Formula & Space group & Case & Theory & Calculated E$_g$ [eV] \\
\hline
Sc$_2$BiLaO$_6$ & P$\bar{3}$m1 & - & DFT (PBE) & 1.45 \\
InSc$_3$N$_4$ & R$\bar{3}$m & -3% biaxial strain in the (0001) plane, other dimensions held & DFT (PBEsol) & 0.37 \\
BiLa$_2$MgO$_6$ & R$\bar{3}$ & at 4 GPa & PW91 & 0.00 \\
Co$_2$Zr$_2$PSb & R3m & at 4.5 GPa & DFT (PBE) & 1.06 \\